Computed values

fully passivated Si(100)-2×1 with one OH on each dimer atom along one side of the row and one H on each along the other, band of the N-C stretch of CH2 bonded to C and N (mixed with the N-C stretch of CH3 bonded to N; skeletal bend at Hf bonded to three N and O; one mode per cell) at the reacting site after the step O-H* + Hf(NEtMe)4 → O-Hf(NEtMe)3* + HNEtMe, 1.2 nm² cell by r2SCAN+rVV10 (remark: the product may have lower forms) → harmonic wavenumber 1159 cm-1
α-cristobalite SiO2(101) with 4.9 single silanols per nm², band of the wag of SiH2 bonded to two O (mixed with the Si-O stretch of OH bonded to Si; one mode per cell) at the reacting site after the step O-SiH3* + H2O → O-SiH2(OH)* + H2 (earlier: SiH3(NiPr2) binds at O-H and loses NiPr2 as HNiPr2), 1.6 nm² cell by r2SCAN+rVV10 (remark: such values missed their lab check in r2SCAN+rVV10; the product may have lower forms) → harmonic wavenumber 939 cm-1